Simulation summary

Formula	System	Theory	Remark	Spin density integrated over the atom's Voronoi cell [electrons]
m-hafnium dioxide	iridium atom occupying a hafnium lattice site, charge -2, spin 1/2, about C1 symmetry, nucleus: Hf with 7 O at 2.04 to 2.21 Å, 3.56 Å from the atom with the most spin	r²SCAN on HSE06 geometries	this charge is never the stable one	0.001